Task: estimate the DFT (PBEsol) result for ZrSn2O6 (P-31m).
Answer: static dielectric constant 19.3

Task: estimate the hybrid DFT (HSE06) result for Ca₃PbO₅ (No. 215).
Answer: lowest optical phonon at the zone centre (negative if imaginary) -73.00 cm⁻¹